Computed values

- Mo2SnS2Se4 (P3m1): rVV10 ΔEf -0.42 eV per atom
- Na2MgHfTe4 (P2/m): LDA ΔEf -0.87 eV per atom
- MgZr3Zn2NiAl2 (Amm2): r2SCAN ΔEf -0.48 eV per atom
- RbMgAsCl6 (P312): PBEsol ΔEf -1.44 eV per atom
- FeMn4Ge3 (P4/mmm): PBEsol ΔEf 0.00 eV per atom
- ordered TiS1.5Te0.5 (P3m1): HSE06+D3(BJ) ΔEf -1.40 eV per atom
- Ta2NbSi6 (C222): HSE06 (remark: doubtful: it includes the strain energy of another functional's geometry) ΔEf -0.57 eV per atom
- Ti3Zn2Al (P4/mmm): PBEsol ΔEf -0.29 eV per atom
- BaTiS3 (P4mm): PBEsol ΔEf -1.73 eV per atom
- Ba4Si3GeO12 (P1): PBEsol ΔEf -2.87 eV per atom
- In2SnS5 (P1): LDA ΔEf -0.47 eV per atom
- SrPH (R3m): PBEsol+D3 ΔEf -0.91 eV per atom
- Cd3Zn5S6Se2 (P3m1): r2SCAN ΔEf -0.87 eV per atom
- VRuSi (I4mm): TM ΔEf -0.58 eV per atom
- Zr3N (R-3c): MACE-MPA-0 (machine-learned potential) ΔEf -0.94 eV per atom
- TiNbCoAl5 (P4/mmm): r2SCAN ΔEf -0.29 eV per atom
- MnNiSi4 (P4/mmm): PBEsol ΔEf -0.37 eV per atom
- LaPd5P (P4/mmm): r²SCAN+SOC ΔEf -0.68 eV per atom
- MoPd3 (P63/mmc): HSE06 ΔEf -0.01 eV per atom
- La6InAgZn4 (I4/mmm): PBEsol ΔEf -0.30 eV per atom
- Sr2CaInN3 (P4/mmm): PBEsol ΔEf -0.52 eV per atom
- Zr2TiNb6 (Fmmm): PET-OMat-S (machine-learned potential) ΔEf 0.05 eV per atom
- MnPt (Pmma): PET-OMat-S (machine-learned potential) (remark: doubtful: it relaxed to a cell whose proportions differ from the given one's by over 8%) ΔEf -0.36 eV per atom
- Ti3Se4Te2 (P3m1): r²SCAN+D3(BJ) ΔEf -1.15 eV per atom